Computed values

compound  symmetry  case  theory  remark  result
Pt2AuAg  P2/m  Au-site Ga (Ga_Au), 25% Ga  LAK  -  DOS near EF (about ±0.4 eV) 0.424 states/eV per atom
Mg6CuSn  Amm2  Mg-site In (In_Mg) (site 1 of 4), 8.33% In  DFT-PBE  -  DOS near EF (about ±0.4 eV) 0.392 states/eV per atom
Ga2AsBi  R3m  Te substituting for As, 1 in 13  DFT (LDA)  -  DOS near EF (about ±0.4 eV) 0.130 states/eV per atom
ordered PtS0.25Se1.75  Pm  -  rev-vdW-DF2  doubtful: it relaxed to a cell whose proportions differ from the given one's by over 8%  DOS near EF (about ±0.4 eV) 0.284 states/eV per atom
Sr2Cu6P5  Fmmm  Cl substituting for P (site 3 of 3), 1 in 10  DFT-PBE  -  DOS near EF (about ±0.4 eV) 0.297 states/eV per atom
Co3PdSi4  R3  Si-site Ga (Ga_Si) (next to 6 Co, 1 Pd and 6 Si), 12.5% Ga  DFT-PBEsol  -  DOS near EF (about ±0.4 eV) 0.306 states/eV per atom
LiPd2Sn  Fm-3m  Pd-site Co (Co_Pd), 1 in 16  DFT-PBEsol  -  DOS near EF (about ±0.4 eV) 0.436 states/eV per atom; near-EF spin polarization -3.18 %; total magnetic moment per cell 0.499 Bohr magnetons; maximum atom-resolved spin moment 0.520 Bohr magnetons
Pt2Ag2MgPb  Imm2  -  DFT-PBEsol  -  DOS near EF (about ±0.4 eV) 0.383 states/eV per atom
WMoP3As  Cm  neutral P vacancy (next to 1 P), 36-atom cell  DFT-r2SCAN  -  DOS near EF (about ±0.4 eV) 0.309 states/eV per atom
ordered SnS1.5Te0.5  P3m1  neutral S-on-Sn antisite defect (S_Sn) (next to 6 S), 24-atom cell  r²SCAN+rVV10  -  DOS near EF (about ±0.4 eV) 0.248 states/eV per atom
NiFe2Co  P-6m2  -  DFT-PBE  -  DOS near EF (about ±0.4 eV) 1.237 states/eV per atom; near-EF spin polarization -47.23 %; maximum atom-resolved spin moment 2.432 Bohr magnetons
CsTlAgTiF6  F-43m  -  DFT-r2SCAN  doubtful  DOS near EF (about ±0.4 eV) 0.443 states/eV per atom; near-EF spin polarization 82.20 %
dibarium nitride  R-3m  neutral Ba-site vacancy (V_Ba), 36-atom cell  r²SCAN+D3(BJ)  -  DOS near EF (about ±0.4 eV) 0.388 states/eV per atom
B20 NiSi  P213  Al substituting for Ni, 12.5% Al  DFT-r2SCAN  -  DOS near EF (about ±0.4 eV) 0.399 states/eV per atom
WCu  P4/mmm  -  vdW-DF-cx  -  DOS near EF (about ±0.4 eV) 0.712 states/eV per atom
hexagonal FeTe  P63/mmc  (11-20) surface, 4.0 Å film  DFT-r2SCAN  -  DOS near EF (about ±0.4 eV) 0.908 states/eV per atom; near-EF spin polarization -12.55 %; maximum atom-resolved spin moment 2.980 Bohr magnetons